Computed values

optB86b-vdW run on PbLu2I2 (space group P-3m1) finished: E_form = -0.9 eV/atom
at 0 K, r²SCAN run on CsGeBr3 (space group Cmc21) finished: largest clamped electro-optic coefficient = 5.13 pm/V, largest n³r at constant strain = 33.7 pm/V, maximum ratio of clamped n³r to the dielectric constant in the field direction = 2.86 pm/V